Calculated properties

r2SCAN run on Zr5BN4 (I4/m), dilute Si solute finished: solution energy of Si relative to its pure element = 1.60 eV, ΔH_sol(Si) at saturation = 3.51 eV, lattice volume change per dissolved silicon atom = 9.3 Å^3